Ag8ScZn2, (110) thin film, approximately 8 Å thick, indexed in the ordered unit cell, with Au on the outermost Ag sites by DFT-HSE06 → theoretical bandgap energy 0.00 eV
Sc2TaNbGe2, (001) film, about 15 Å thick by PBEsol+DMFT → theoretical bandgap energy 0.00 eV
Pt5Rh4 [No. 139] by DFT-HSE06 → theoretical bandgap energy 0.00 eV
Bi5GePt3, (10-10) thin film, approximately 11 Å thick, indexed in the unit cell of the ordered structure by DFT-r2SCAN → theoretical bandgap energy 0.00 eV
Nb2Te3 [No. 12], (100) facet, 6.2 Å thick by DFT-HSE06 → theoretical bandgap energy 0.00 eV
Al3BaPt2Sr [No. 8] by DFT-PBEsol → theoretical bandgap energy 0.00 eV
HgInPSe [No. 160], (11-20) facet, 12.6 Å thick by DFT-HSE06 → theoretical bandgap energy 1.36 eV
CoIn2, (101) film, about 8 Å thick, with Ir for the outermost Co by DFT-PBEsol → theoretical bandgap energy 0.00 eV
Mg4Sn3 [No. 71] by DFT-HSE06 → theoretical bandgap energy 0.00 eV
GeS3Sn2, 2D form by DFT-r2SCAN → theoretical bandgap energy 1.91 eV
AgCs3O [No. 194] by DFT-HSE06 → theoretical bandgap energy 2.16 eV
GeS2Se2Sn [No. 11], 2D form, 1 ML by DFT-HSE06 → theoretical bandgap energy 1.15 eV
MgMnO6PbZn [No. 146] by DFT-PBEsol → theoretical bandgap energy 0.78 eV
NaO [No. 12] by AM05 → theoretical bandgap energy 2.03 eV
ClHNiO [No. 186] by DFT-r2SCAN → theoretical bandgap energy 2.24 eV
Al5Co2NiRu2 [No. 38] by DFT-HSE06 → theoretical bandgap energy 0.00 eV
CoMoRh2 [No. 139] by r2SCAN+rVV10 → theoretical bandgap energy 0.00 eV
S3Sc2 [No. 15], (010) facet, 21.7 Å thick by r2SCAN+D3(BJ) → theoretical bandgap energy 1.48 eV [measured: bulk S3Sc2 (Fddd): band gap = 2.8 eV]
Co2GaY2 [No. 65], (100) facet, 7.4 Å thick by DFT-r2SCAN → theoretical bandgap energy 0.00 eV
AlCo2Si, (110) thin film, approximately 8 Å thick, indexed in the ordered unit cell, with Zn on the outermost Al sites by DFT-HSE06 → theoretical bandgap energy 0.00 eV
AgZnGaS3 [Cm] by r2SCAN+D3(BJ) → theoretical bandgap energy 1.21 eV
Ir2Ni [No. 139], (001) facet, 10.8 Å thick by vdW-DF3-opt1 → theoretical bandgap energy 0.00 eV
CuNbSn [No. 62], (010) facet, 3.9 Å thick by DFT-HSE06 → theoretical bandgap energy 0.00 eV
Mg2Sc2Zr [No. 139] by DFT-HSE06 → theoretical bandgap energy 0.00 eV